DFT results

r²SCAN predicts that an O atom (bonded to 2 Ga and 1 Zn at 1.84 to 2.22 Å) in low-density a-InGaZnO4 (ρ = 5.53 g/cm³) (quenched structure 1, no defects) (remark: such values missed their lab check; a learned potential made the glass) has a nuclear quadrupole coupling constant C_Q of ¹⁷O of 4.97 MHz and an asymmetry parameter of the nuclear quadrupole interaction of 0.48. RPBE on rescaled rev-vdW-DF2 geometries predicts that In substituting for one Ru atom 0.8 Å beneath the stepped Ru(10-15) surface (remark: the same calculation in rev-vdW-DF2 missed its lab check on pure metals) has a substitutional incorporation energy (In source: gaseous InH3 minus 3/2 H2, Ru sink: crystalline Ru) of -2.69 eV and a segregation energy relative to the equivalent site 3.9 Å below the surface (negative if this site is favored) of -1.96 eV. r2SCAN+rVV10 on rev-vdW-DF2 geometries predicts that an ordered monolayer of the thiol C12H23F3S (R-SH → RS* + ½ H2, R = 12,12,12-trifluorododecyl) on clean Cu(100) single-crystal surface (3.94 molecules per square nanometre, with 1 in the computational cell) (remark: not checked against measurements; without the metal adatoms that real thiolates bind) has an energy change per molecule on reaction of the gas with the uncoated surface (negative if energy is released) of -2.78 eV. RPBE//rev-vdW-DF2 predicts that HCl adsorbed on Cl-precovered Mo(110) with 8.0 Cl atoms per nm² (simulation cell of 1.12 nm² in the surface plane) (remark: the same calculation in rev-vdW-DF2 missed its lab check on clean surfaces) has an adsorption energy E_ads (negative = bound) of 0.07 eV. ωB97M-V/C-PCM//B3LYP-D4 predicts that H3O⁺-assisted cleavage of the Si–O bond by HF in water for the Si(OSiH3)(OH)F-OSiH3 cluster model of SiO2 (with 3 extra water molecules treated explicitly, 1 mol L⁻¹ preassembled etchant, via an associative pathway) (remark: this method missed its lab check) has a Gibbs free energy of the product complex relative to the separated reactants at 25 °C of 27.8 kJ/mol. a collision-limit estimate on CCSD(T)//PBE0-D3(BJ) predicts that the gas-phase reaction CuCl(N2) → CuCl + N2 (remark: not checked against measurements) has a log10(k∞,max/s⁻¹) at 200 °C of 4.2, a log10(k∞,max/s⁻¹) at 300 °C of 6.4 and a log10(k∞,max/s⁻¹) at 400 °C of 8.0. rev-vdW-DF2//r2SCAN+rVV10 predicts that the reaction O-[C4H12NSi]* + HfCp(NMe2)3 → O-Hf(C5H5)(NMe2)2* + [C4H12NSi]NMe2 (HfCp(NMe2)3 = (cyclopentadienyl)tris(dimethylamido)hafnium) at a full inhibitor layer of bis(dimethylamino)dimethylsilane (bound by SiMe2(NMe2)2 + H* → SiC4H12N* + C2H7N; 2.1 per nm²) on a-SiO2 with a surface OH coverage of 4.1 per nm² (lateral cell area: 1.45 nm²) (remark: not checked against measurements; an unconfirmed saddle; one patch of a glass that a learned potential made; the slab has a lower form) has a TS energy relative to separated reactants of 1.66 eV and a reaction barrier from the adsorbed state of 2.39 eV. r2SCAN-D4//ωB97X-D3(BJ) predicts that the ionizing electron–SiF3(SH) collision in the gas phase that yields the SiF3 cation, a neutral SH fragment and 2 free electrons (remark: not checked against measurements) has a thermodynamic threshold energy at 0 K of 13.22 eV. r²SCAN gives In9Ni4Y11 (Cmmm, No. 65) (r²SCAN geometry, c < a < b setting) a ballistic-limit conductance per cross-sectional area, current crossing the (001) plane of 0.394 ×10¹⁵ S/m², a ballistic-limit conductance per cross-sectional area, current crossing the (100) plane of 0.190 ×10¹⁵ S/m², a ballistic-limit conductance per cross-sectional area, current crossing the (010) plane of 0.156 ×10¹⁵ S/m², a ballistic-limit conductance per cross-sectional area, current crossing the (110) plane of 0.185 ×10¹⁵ S/m², a ballistic-limit conductance per cross-sectional area, current crossing the (101) plane of 0.388 ×10¹⁵ S/m² and a ballistic-limit conductance per cross-sectional area, current crossing the (011) plane of 0.391 ×10¹⁵ S/m². rev-vdW-DF2 predicts that the elementary step CH3CH2OH* + * → CH3CH2O* + H* on Rh(111) (remark: this method missed its lab check) has an Ea from the adsorbed reactant of 0.80 eV and an ETS relative to the gas-phase reactant of 0.05 eV. GGA-PBEsol gives the band of the antisymmetric Si-H stretch of SiH2 bonded to Si (one mode per cell) at the reacting site after the step Si2H6(g) → Si2H5* + H* (at the two atoms of one dimer (bare Si and bare Si)) on clean Si(001)-2×1 (2.4 nm² cell) (remark: the product may have lower forms) a harmonic normal-mode frequency of 2134 cm^-1. HSE predicts that an O vacancy in amorphous In-Ga-Zn oxide (In:Ga:Zn = 2:1:1) (mean over 3 sites with 1 In + 2 Ga around the O site, Fermi level at the conduction band minimum, against ½O2) (remark: a learned potential made the glass; not checked against measurements) has a defect formation energy E^f[X^q] for q = +2 of 3.16 eV.